{"formula": "wurtzite GaN with Sc on 45.8% of the cation sites", "case": "stress-free, one quasi-random Ga26Sc22N48 cell, lowest unconstrained path found for polarization reversal in 48 formula units", "xc": "r2SCAN+rVV10", "saddle-point volume per cation site [Å^3]": 25.18, "lattice parameter ratio c/a of the transition-state structure": 1.481, "calculated band gap (at the transition state) [eV]": 2.57}
{"formula": "amorphous SiCN:H dielectric whose H atomic fraction is 39% (represented by Si₃₆N₂₂C₂₈H₅₄)", "case": "reaction Si-N + HF → Si-F + H-N of one molecule with one Si-N bond, at one 1.77 Å bond picked for a low transition state, with the attacked Si bonded to 1 H and 3 N, and the leaving N to 1 H and 2 Si at angles of 114° and 126° to the bond", "xc": "r2SCAN on r2SCAN+rVV10 geometries", "remark": "not checked against measurements; the glass is a bond-switching model", "energy of the pre-reaction complex relative to the gas-phase molecule and the bare glass [eV]": -0.61}
{"formula": "amorphous In-Ga-Zn oxide (In:Ga:Zn = 3:2:1)", "case": "Zn atom (bonded to 4 O; 3.45 Å from the defect) at an O vacancy holding one H (charge +1; as H on metal; the missing O was bonded to 2 In, 1 Ga and 1 Zn; nearest metals Ga at 1.9 Å, Zn at 2.5 Å, In at 2.7 Å, In at 3.1 Å and In at 3.6 Å)", "xc": "LAK on r2SCAN geometries", "remark": "such values missed their lab check; a learned potential made the glass", "⁶⁷Zn NQCC (C_Q) [MHz]": 34.3}
{"formula": "first transition state in the aqueous cleavage of the Ti-N bond of Ti(NH2)3-NHTi(NH2)3 (a cluster model of a nitrogen-rich nitride of Ti) by H3PO4", "case": "3 further explicit waters, etchant at 1 mol/L, a path on which the metal first binds the new group; at this point: Ti-O forms", "xc": "B3LYP-D4/C-PCM", "Ti–N(leaving group) distance [Å]": 2.051, "imaginary-mode frequency νi (magnitude) [cm^-1]": 77, "bond-forming Ti–O distance [Å]": 3.304, "angle between the incoming and leaving groups at the reaction center [°]": 62}
{"formula": "unsupported 7-cation-layer (001) slab cleaved from ferroelectric o-HfO₂ (Pca21)", "case": "polar axis c, bare, faces named by its polarization as cut", "xc": "r2SCAN+rVV10", "remark": "not checked against measurements; the film left that phase as it relaxed, and what it became depends on the search", "⟨d_bond⟩ in cation layer 7 from the P+ face [Å]": 2.032}
{"formula": "adsorbate-free CoSi₂(111) cut to expose an intact Si-Co-Si sandwich layer", "case": "Mg atom (bonded to 3 C, and to Co and Si of the surface) of intact adsorbed MgCp2, coverage 0.91 per nm²", "xc": "PBEsol ΔSCF on r2SCAN+rVV10 geometries", "remark": "its lab check passed, but had no case like this; partly dissociated, with a bond stretched by over 18%; its calibration, in a metal, may not carry over", "Mg 2p3/2 binding energy (referenced to the Fermi level, calibrated to one measured line) [eV]": 50.39}
{"formula": "the gas-phase ion-pair formation e⁻ + IrCp(C2Me2)(CO) → IrCp(CO)⁻ + MeC≡CMe⁺ + e⁻", "case": "C2Me2: 2-butyne", "xc": "B2GP-PLYP-D3(BJ)//ωB97X-D3(BJ)", "remark": "not checked against measurements", "0 K thermochemical limit for the reaction [eV]": 10.35}
{"formula": "electron-attachment-induced fragmentation of vapor-phase MnOBr₂ into MnOBr⁻ and neutral Br", "xc": "ωB97M-V//ωB97X-D3(BJ)", "remark": "not checked against measurements", "0 K thermochemical limit for the reaction [eV]": -0.66}
{"formula": "(109)[010] symmetric tilt grain boundary in C11b WSi₂", "xc": "LAK + Landauer transport", "remark": "the same calculation in r2SCAN missed its lab check on pure metals' clean boundaries; sensitive to the cell, as the crystal has few channels", "resistance-area product [fΩ m²]": 6.53, "average probability of electron reflection [%]": 47.4, "G/A (Landauer) [×10¹⁵ S/m²]": 0.07257}
{"formula": "amorphous indium-gallium oxide (3:1 In:Ga)", "case": "In atom (bonded to 5 O; 3.68 Å from the defect) at an O vacancy (charge +2; the missing O was bonded to 3 In; nearest metals In at 2.2 Å, In at 2.3 Å, In at 2.3 Å, In at 3.6 Å and In at 3.6 Å)", "xc": "LAK on r2SCAN geometries", "remark": "such values missed their lab check, which had only other elements; a learned potential made the glass", "¹¹⁵In quadrupolar coupling constant C_Q [MHz]": -241}
{"formula": "amorphous indium-zinc oxide (1:3 In:Zn)", "case": "O atom (bonded to 2 In and 2 Zn at 1.98 to 2.17 Å), defect-free, quenched sample 4", "xc": "LAK on r2SCAN geometries", "remark": "such values missed their lab check; a learned potential made the glass", "nuclear quadrupole coupling constant C_Q of ¹⁷O [MHz]": -1.12}
{"formula": "phenol adsorbed on bare α-Al2O3(0001)", "case": "coverage 0.73 per nm², intact", "xc": "r2SCAN+rVV10", "E_ads (negative for stable adsorption) [eV]": -1.79}
{"formula": "gas-phase dissociative ionization e⁻ + ZnMe(NSi2H6) → Zn(NSi2H6) + CH3⁺ + 2 e⁻", "xc": "r2SCAN-D4//ωB97X-D3(BJ)", "remark": "not checked against measurements", "0 K thermochemical limit for the reaction [eV]": 13.20}
{"formula": "amorphous Si3N4 with 4.3 NH2 and 4.3 NH per nm²", "case": "(tert-butyl)(dimethylamino)dimethylsilane adsorbed, 1.16 nm² cell", "xc": "r2SCAN+rVV10", "remark": "one patch of a glass that a learned potential made; the slab has a lower form", "change in the surface-normal dipole moment per cell on adsorption, positive if its positive end is on the vacuum side [e Å]": 0.07, "zero-point energy correction to the adsorption energy [eV]": 0.05, "harmonic-limit adsorption entropy at 250 °C, 1 bar [J/(mol K)]": -199}
{"formula": "Ir 4-atom cluster supported on TiN(111) with a complete O layer occupying the next layer of N sites", "case": "lowest form found, unreacted with the surface", "xc": "RPBE", "remark": "the same calculation in r2SCAN+rVV10 missed its lab check; rests on an intact structure that is metastable against reacting with the surface; a cluster changed between flat and heaped in this method; an idealized termination; the flat form isn't level", "energy gain per atom on clustering of isolated adatoms (positive if clustering is favorable) [eV]": 2.72, "binding energy of one atom to the rest of the adsorbed cluster, relative to an isolated adatom (positive if bound) [eV]": 4.28}
{"formula": "gaseous W(CO)4(PF3)", "case": "name: tetracarbonyl(trifluorophosphine)tungsten", "xc": "B2GP-PLYP-D3(BJ)//ωB97X-D3(BJ)", "remark": "not checked against measurements", "vertical IE [eV]": 8.60, "adiabatic ionization potential [eV]": 8.43, "vertical electron affinity [eV]": 2.03, "EA (adiabatic) [eV]": 2.29, "anion VDE [eV]": 2.54}